Simulation summary

[DFT-r2SCAN] AgCo3La3 (P63/m, hexagonal): magnitude of C_Q(Co) = 16.1 MHz, highest-frequency Co NQR line = 3.16 MHz, zz component of the Ag electric-field-gradient tensor in its principal axis system = -1.27 ×10²¹ V/m², EFG asymmetry (Ag) = 0.31
[DFT-r2SCAN] GaIr6Fe5 (Cmmm, orthorhombic): magnetic moment per atom = 0.00 μB per atom
[r2SCAN+rVV10] NbMnSe4 (P2/m, monoclinic): worst-axis ρ_0λ = 124 ×10⁻¹⁶ Ω m², transport spin polarisation = 72 %
[r2SCAN+rVV10] LuKGeSe3 (P21/m, monoclinic): electron effective mass = 0.40 m0